Simulation summary

Q: What does r²SCAN+rVV10 shifted to the HSE06 gap give for CdF8H2Pd in C2/m, #12?
A: The nb(589 nm) is 1.59, the refractive index n at 7° from [100] (λ = 589 nm) is 1.64 and the refractive index at 589 nm for light polarized nearly perpendicular to the ab plane is 1.72.

Q: What does r²SCAN shifted to the HSE06 gap give for double perovskite O6ReSr2Y?
A: The refractive index n at 44° from [100] (λ = 589 nm) is 1.09, the refractive index at 589 nm for light polarized nearly perpendicular to the ab plane is 1.68 and the index of refraction at 44° to the b-axis for a wavelength of 589 nm is 2.59.